Q: What does r2SCAN+rVV10 give for SrBi2As2 in #166?
A: The plasma frequency ωp is 3.96 eV, the square root of the mean-square Fermi velocity is 7.80 ×10⁵ m/s, the ρ0λ product is 25.4 ×10⁻¹⁶ Ω m², the plasma frequency along the direction where it is lowest is 1.43 eV, the largest intraband plasma frequency is 4.75 eV and the resistivity × MFP along the best axis is 18.0 ×10⁻¹⁶ Ω m².

Task: estimate the DFT-r2SCAN result for Zr4GaAsN2 in P-6m2.
Answer: plasma frequency ωp 3.14 eV, square root of the mean-square Fermi velocity 4.06 ×10⁵ m/s, ρ0λ product 21.5 ×10⁻¹⁶ Ω m², plasma frequency along the direction where it is lowest 2.21 eV, largest intraband plasma frequency 3.52 eV and resistivity × MFP along the best axis 17.7 ×10⁻¹⁶ Ω m²

Task: estimate the DFT-r2SCAN result for Sc2Ni6P5 in #139.
Answer: plasma frequency ωp 4.00 eV, square root of the mean-square Fermi velocity 4.20 ×10⁵ m/s, ρ0λ product 13.4 ×10⁻¹⁶ Ω m², plasma frequency along the direction where it is lowest 3.47 eV, largest intraband plasma frequency 4.23 eV and resistivity × MFP along the best axis 11.7 ×10⁻¹⁶ Ω m²

Task: estimate the DFT-r2SCAN result for La8CoIrAu2 in P2/m.
Answer: plasma frequency ωp 2.49 eV, square root of the mean-square Fermi velocity 2.55 ×10⁵ m/s, ρ0λ product 22.3 ×10⁻¹⁶ Ω m², plasma frequency along the direction where it is lowest 2.14 eV, largest intraband plasma frequency 2.77 eV and resistivity × MFP along the best axis 18.5 ×10⁻¹⁶ Ω m²